CuN₄Sr₈ [R3̄m]
functional: DFT (LDA)
remark: doubtful: it includes the strain energy of another functional's geometry
formation energy from the elements: -0.8 eV per atom

NiTi [P4/nmm]
functional: DFT (PBEsol)
formation energy from the elements: -0.3 eV per atom
measured: NiTi (CsCl type, Pm-3m): formation enthalpy = -15.9 kcal/mol, or -0.345 eV/atom (298 K)

Cu2CdGeSe2Te2 [P1], P1 order with 50% unlike pairs
functional: DFT (PBEsol)
formation energy from the elements: -0.2 eV per atom

Ag₂CdMg₃ [P4/mmm]
functional: hybrid DFT (HSE06)
remark: doubtful: it includes the strain energy of another functional's geometry
formation energy from the elements: -0.2 eV per atom

OSbSe [I4/mmm]
functional: MS0
formation energy from the elements: -0.7 eV per atom

Pd₂PtSi₄Zr [Pm]
functional: hybrid DFT (HSE06)
remark: doubtful: it includes the strain energy of another functional's geometry
formation energy from the elements: -0.6 eV per atom

O₆ScSn₂Ta [P4/mmm]
functional: DFT (r2SCAN)
formation energy from the elements: -2.4 eV per atom

Si5S6 [C2/m]
functional: DFT (PBEsol)
formation energy from the elements: -0.2 eV per atom

CuSiY [P6₃/mmc]
functional: DFT (LDA)
formation energy from the elements: -0.7 eV per atom

BiIn₅Se₉ [Cm]
functional: rev-vdW-DF2
formation energy from the elements: -0.5 eV per atom

AlGa₃Ta₄ [Pmm2]
functional: PET-OMat-S (machine-learned potential)
formation energy from the elements: -0.2 eV per atom

Al₂C₂Hf₃Ta [P3̄m1]
functional: DFT (r2SCAN)
formation energy from the elements: -0.8 eV per atom